Q: What does r2SCAN meta-GGA give for an O atom (bonded to 1 In, 1 Ga and 1 Zn; 3.27 Å from the defect) at an O vacancy (charge +2; the missing O was bonded to 1 In and 2 Ga; nearest metals Ga at 2.1 Å, Ga at 2.3 Å, In at 3.2 Å, In at 3.4 Å and Ga at 3.5 Å) in amorphous InGaZnO_x (In/Ga/Zn molar ratio 1/2/1) (remark: such values missed their lab check; a learned potential made the glass; the structure isn't a minimum in HSE06; includes a lasting rearrangement of the glass)?
A: The C_Q (e²qQ/h) of ¹⁷O is 4.25 MHz and the quadrupole asymmetry parameter η is 0.54.

Task: estimate the r2SCAN meta-GGA result for an O atom (of a hydroxyl; neighbours In at 2.09 Å (which has 5 O), In at 2.28 Å (6 O), In at 2.41 Å (6 O); H at 0.972 Å; 0.97 Å from the defect) at interstitial H (charge +1; as a hydroxyl; nearest metals In at 2.5 Å, In at 2.5 Å, In at 2.8 Å, In at 3.0 Å and In at 3.3 Å) in amorphous InGaZnO_x (In/Ga/Zn molar ratio 4/1/1) (remark: such values missed their lab check; a learned potential made the glass).
Answer: C_Q (e²qQ/h) of ¹⁷O -5.46 MHz and quadrupole asymmetry parameter η 0.51

Q: What does LAK on r²SCAN geometries give for an O atom (bonded to 1 In and 4 Zn; 2.83 Å from the defect) at an O vacancy holding one H (charge -1; as H on metal; the missing O was bonded to 2 In and 2 Zn; nearest metals Zn at 1.9 Å, In at 2.1 Å, In at 2.3 Å, Zn at 2.7 Å and Zn at 3.2 Å) in amorphous In-Zn mixed oxide with a molar In-to-Zn ratio of 1:2 (remark: such values missed their lab check; a learned potential made the glass; it may ionize in a larger cell; metals trap two of the electrons, and in HSE06 such forms are almost never as stable as charge +1)?
A: The C_Q (e²qQ/h) of ¹⁷O is 1.00 MHz.

Task: estimate the HSE06 on r²SCAN geometries result for an O atom (bonded to 4 Zn; 3.16 Å from the defect) at an O vacancy (charge 0; the missing O was bonded to 4 Zn; nearest metals Zn at 1.6 Å, Zn at 1.7 Å, Zn at 1.8 Å, Zn at 2.0 Å and Zn at 3.4 Å) in amorphous In-Zn mixed oxide with a molar In-to-Zn ratio of 1:5 (remark: such values missed their lab check; a learned potential made the glass).
Answer: C_Q (e²qQ/h) of ¹⁷O 1.74 MHz